r²SCAN run on Ta₂Cr₃B₄ in P2₁/c finished: σ_abs/V for a small spherical nanoparticle in water at λ = 400–700 nm = 13 μm²/μm³, σ_abs/V for a small spherical nanoparticle in water at λ = 700–1350 nm = 4.9 μm²/μm³
r2SCAN+rVV10 run on Sr₂Ca₂Bi₂S in I4/mmm finished: in-plane electron effective mass m*ab = 0.22 mₑ, conduction-band effective mass along c = 1.0 mₑ